| Compound | Space group | System | Method | Remark | Result |
|---|---|---|---|---|---|
| InP | F$\bar{4}$3m, #216 | interstitial Li at the core of the pure-edge Lomer dislocation with In core atoms, Burgers vector 1/2⟨110⟩, line along ⟨110⟩, glide plane (001), core structure: 5/7 ring, one defect per 16.7 Å of line | HSE06 on r2SCAN geometries | not checked against measurements; the crystal between the cell's cores is strongly sheared | equilibrium charge state q at the dislocation core for E$_{F}$ = E$_{VBM}$ + E$_{g}$/2 1 e; stable q (bulk site, E$_{F}$ − E$_{V}$ = E$_{g}$/2) 1 e |
| an extra Y atom in amorphous Si4O5N2 | - | Fermi level at mid-gap | HSE06 on r2SCAN geometries | not checked against measurements; a learned potential made the glass | energetically favored charge state 1 e |
| interstitial Cu in amorphous Y$_{2}$O$_{3}$ | - | midgap Fermi level | r²SCAN | not checked against measurements; a learned potential made the glass | energetically favored charge state 1 e |
| an extra Ir atom in amorphous HfO2 | - | Fermi level at mid-gap | PBEsol on r2SCAN geometries | not checked against measurements; a learned potential made the glass | energetically favored charge state 1 e |
| interstitial K in amorphous LaAlO$_{3}$ | - | midgap Fermi level | DD-PBE0 on r2SCAN geometries | not checked against measurements; a learned potential made the glass | energetically favored charge state 1 e |
| an extra Rh atom in hydrogenated amorphous silicon carbonitride (SiCN:H) with 39% H | - | Fermi level at mid-gap | r²SCAN | not checked against measurements; the glass is a bond-switching model; no lower charge was tried | energetically favored charge state -1 e |
| interstitial Mg in amorphous Al$_{2}$SiO$_{5}$ | - | midgap Fermi level | DD-PBE0 on r2SCAN geometries | not checked against measurements; a learned potential made the glass | energetically favored charge state 2 e |
| interstitial Ca in amorphous Ta$_{2}$O$_{5}$ | - | midgap Fermi level | DD-PBE0 on r2SCAN geometries | not checked against measurements; a learned potential made the glass | energetically favored charge state 2 e |
| interstitial Al in amorphous Zr$_{2}$Al$_{2}$O$_{7}$ | - | midgap Fermi level | DD-PBE0 on r2SCAN geometries | not checked against measurements; a learned potential made the glass | energetically favored charge state 3 e |
| an extra Mo atom in amorphous HfAl2O5 | - | Fermi level at mid-gap | r2SCAN+rVV10 on r2SCAN geometries | not checked against measurements; a learned potential made the glass; a higher charge may be more stable | energetically favored charge state 3 e |
| interstitial Tl atom in amorphous hydrogenated silicon carbonitride, a-SiCN:H, containing 39 at.% H | - | midgap Fermi level | r2SCAN+rVV10 on r2SCAN geometries | not checked against measurements; the glass is a bond-switching model | energetically favored charge state 1 e |
| interstitial Sn in amorphous Al$_{2}$O$_{3}$ | - | midgap Fermi level | r2SCAN+rVV10 on r2SCAN geometries | not checked against measurements; a learned potential made the glass | energetically favored charge state 2 e |
| Mo atom inserted into amorphous SiOCN containing 11% H | - | midgap Fermi level | HSE06 on r2SCAN geometries | not checked against measurements; the glass is a bond-switching model; no lower charge was tried | energetically favored charge state 0.00 e |
| an extra Y atom in hydrogenated amorphous silicon carbonitride (SiCN:H) with 39% H | - | Fermi level at mid-gap | HSE06 on r2SCAN geometries | not checked against measurements; the glass is a bond-switching model | energetically favored charge state 1 e |
| interstitial Ga in amorphous InGaZnO$_{4}$ | - | midgap Fermi level | r²SCAN | not checked against measurements; a learned potential made the glass | energetically favored charge state 3 e |
| an extra Zn atom in amorphous Si3N4 | - | Fermi level at mid-gap | PBEsol on r2SCAN geometries | not checked against measurements; a learned potential made the glass; no lower charge was tried; the guest binds to a flaw of the glass in some cells | energetically favored charge state 0.00 e |
| interstitial Mo in amorphous Zr$_{2}$Al$_{2}$O$_{7}$ | - | midgap Fermi level | DD-PBE0 on r2SCAN geometries | not checked against measurements; a learned potential made the glass | energetically favored charge state 3 e |
| GaN | P6$_{3}$mc, #186 | In substituting for Ga at an a-type threading edge dislocation (TED), Burgers vector 1/3⟨11-20⟩, line along [0001], glide plane (1-100), core structure: 5/7 ring, one defect per 10.4 Å of line | HSE06 on r2SCAN geometries | not checked against measurements | equilibrium charge state q at the dislocation core for E$_{F}$ = E$_{VBM}$ + 51% of E$_{g}$ 0.00 e; ground-state charge of the defect in bulk material away from the dislocation, Fermi level 51% of the gap above the valence band edge 0.00 e |
| interstitial K atom in amorphous hydrogenated silicon carbonitride, a-SiCN:H, containing 39 at.% H | - | midgap Fermi level | r2SCAN+rVV10 on r2SCAN geometries | not checked against measurements; the glass is a bond-switching model | energetically favored charge state 1 e |
| interstitial Cu in amorphous LaAlO$_{3}$ | - | midgap Fermi level | r2SCAN+rVV10 on r2SCAN geometries | not checked against measurements; a learned potential made the glass | energetically favored charge state 1 e |
| interstitial La in amorphous Ga$_{2}$O$_{3}$ | - | midgap Fermi level | PBEsol on r2SCAN geometries | not checked against measurements; a learned potential made the glass | energetically favored charge state 3 e |
| an extra Mo atom in hydrogenated amorphous silicon nitride (SiN:H) with 20% H | - | Fermi level at mid-gap | DD-PBE0 on r2SCAN geometries | not checked against measurements; the glass is a bond-switching model; no lower charge was tried | energetically favored charge state 1 e |
| an extra K atom in porous organosilicate glass (SiCOH) with two methyl groups to three Si | - | Fermi level at mid-gap | PBEsol on r2SCAN geometries | not checked against measurements; the glass is a bond-switching model | energetically favored charge state 1 e |
| an extra Cu atom in amorphous Si2N2O | - | Fermi level at mid-gap | r²SCAN | not checked against measurements; a learned potential made the glass; the guest binds to a flaw of the glass in some cells | energetically favored charge state 1 e |
| one Rb atom dissolved in the fluorosilicate dielectric (SiOF) with 7% F | - | midgap Fermi level | r²SCAN | not checked against measurements; the glass is a bond-switching model | energetically favored charge state 1 e |
| Si | Fd-3m | interstitial Mo at the Lomer edge dislocation, Burgers vector 1/2⟨110⟩, line along ⟨110⟩, glide plane (001), core structure: 5/7 ring, one defect per 15.4 Å of line | HSE06 on r2SCAN geometries | not checked against measurements; the crystal between the cell's cores is strongly sheared | equilibrium charge state q at the dislocation core for E$_{F}$ = E$_{VBM}$ + E$_{g}$/2 0.00 e; stable q (bulk site, E$_{F}$ − E$_{V}$ = E$_{g}$/2) 0.00 e; charge transition level ε(+1/0) in the bulk, relative to the VBM 0.31 eV |
| extra La atom in hydrogenated amorphous silicon carbide (SiC:H) with 42% H | - | midgap Fermi level | HSE06 on r2SCAN geometries | not checked against measurements; the glass is a bond-switching model | energetically favored charge state 1 e |
| amorphous silicon oxycarbide with 9% C and without H, containing one interstitial Zn atom | - | midgap Fermi level | PBEsol on r2SCAN geometries | not checked against measurements; the glass is a bond-switching model; no lower charge was tried | energetically favored charge state 0.00 e |
| an extra Zn atom in phosphosilicate glass with one P to eight Si | - | Fermi level at mid-gap | r²SCAN | not checked against measurements; the glass is a bond-switching model; no lower charge was tried | energetically favored charge state 0.00 e |
| interstitial Mg in amorphous SiO$_{2}$ | - | midgap Fermi level | r2SCAN+rVV10 on r2SCAN geometries | not checked against measurements; a learned potential made the glass | energetically favored charge state 2 e |
| interstitial Na in amorphous AlN | - | midgap Fermi level | HSE06 on r2SCAN geometries | not checked against measurements; a learned potential made the glass | energetically favored charge state 1 e |
| interstitial Ni in amorphous Al$_{2}$O$_{3}$ | - | midgap Fermi level | HSE06 on r2SCAN geometries | not checked against measurements; a learned potential made the glass | energetically favored charge state 2 e |